At the r²SCAN level, double perovskite NaBa2IO6 (for T = 600 K) shows a lattice thermal conductivity of 1.8 W/(m·K), a lattice thermal conductivity without isotope scattering of 1.8 W/(m·K), a κL at 100 nm grain size of 1.6 W/(m·K), a phonon thermal diffusivity of 0.66 mm²/s, an isochoric heat capacity per unit volume of 2.67 MJ/(m³ K) and a heat-capacity-weighted mean anharmonic linewidth relative to frequency (%) of 7.6.
At the r2SCAN+U level, Ba3Mn2ZrO9 (P63/mmc) (at 600 K) shows a lattice thermal conductivity of 3.1 W/(m·K), a lattice thermal conductivity without isotope scattering of 3.1 W/(m·K), a κL at 100 nm grain size of 2.5 W/(m·K), a phonon thermal diffusivity of 1.1 mm²/s, an isochoric heat capacity per unit volume of 2.91 MJ/(m³ K) and a heat-capacity-weighted mean anharmonic linewidth relative to frequency (%) of 3.3.
At the r2SCAN+rVV10 level, RbSb2 (C2/m) (for T = 600 K) shows a κL,a of 0.30 W/(m·K), a lattice thermal conductivity along the b axis of 0.65 W/(m·K) and a lattice thermal conductivity along the c axis of 0.33 W/(m·K).
According to r2SCAN+U, V3Si2O8 (Pc) (at 600 K) has a κL,a of 7.1 W/(m·K), a lattice thermal conductivity along the b axis of 7.1 W/(m·K) and a lattice thermal conductivity along the c axis of 7.0 W/(m·K).
At the r²SCAN level, mullite-type PbAlO(BO3) (for T = 300 K) shows a lattice thermal conductivity of 5.1 W/(m·K), a lattice thermal conductivity without isotope scattering of 5.1 W/(m·K), a κL at 100 nm grain size of 3.6 W/(m·K), a phonon thermal diffusivity of 2.2 mm²/s, an isochoric heat capacity per unit volume of 2.32 MJ/(m³ K) and a heat-capacity-weighted mean anharmonic linewidth relative to frequency (%) of 1.7.
According to r²SCAN, wurtzite-stannite Cu2HgSiS4 (for T = 300 K) has a κL,a of 1.8 W/(m·K), a lattice thermal conductivity along the b axis of 1.2 W/(m·K) and a lattice thermal conductivity along the c axis of 1.6 W/(m·K).
According to r²SCAN, β-Si3N4 (for T = 600 K) has a lattice thermal conductivity of 79 W/(m·K), a lattice thermal conductivity without isotope scattering of 80 W/(m·K), a κL at 100 nm grain size of 41 W/(m·K), a phonon thermal diffusivity of 24 mm²/s, an isochoric heat capacity per unit volume of 3.25 MJ/(m³ K) and a heat-capacity-weighted mean anharmonic linewidth relative to frequency (%) of 0.48.
According to r²SCAN, Gd2Mo3O12 (Pba2) (for T = 300 K) has a lattice thermal conductivity of 0.83 W/(m·K), a lattice thermal conductivity without isotope scattering of 0.84 W/(m·K), a κL at 100 nm grain size of 0.76 W/(m·K), a phonon thermal diffusivity of 0.45 mm²/s, an isochoric heat capacity per unit volume of 1.83 MJ/(m³ K) and a heat-capacity-weighted mean anharmonic linewidth relative to frequency (%) of 6.9.
According to r2SCAN+U, AgMnPdO4 (Imma) (for T = 600 K) has a κL,a of 2.5 W/(m·K), a lattice thermal conductivity along the b axis of 3.2 W/(m·K) and a lattice thermal conductivity along the c axis of 1.8 W/(m·K).
At the r2SCAN+rVV10 level, Rb2Th2S5 (Cmce) (for T = 600 K) shows a κL,a of 0.52 W/(m·K), a lattice thermal conductivity along the b axis of 1.1 W/(m·K) and a lattice thermal conductivity along the c axis of 1.2 W/(m·K).
According to r²SCAN, Mg3SeS2 (Immm) (for T = 300 K) has a κL,a of 6.7 W/(m·K), a lattice thermal conductivity along the b axis of 6.3 W/(m·K) and a lattice thermal conductivity along the c axis of 5.5 W/(m·K).
According to r²SCAN, GdCuO2 (P63/mmc) (at 300 K) has a lattice thermal conductivity of 16 W/(m·K), a lattice thermal conductivity without isotope scattering of 17 W/(m·K), a κL at 100 nm grain size of 7.2 W/(m·K), a phonon thermal diffusivity of 7.6 mm²/s, an isochoric heat capacity per unit volume of 2.14 MJ/(m³ K) and a heat-capacity-weighted mean anharmonic linewidth relative to frequency (%) of 2.5.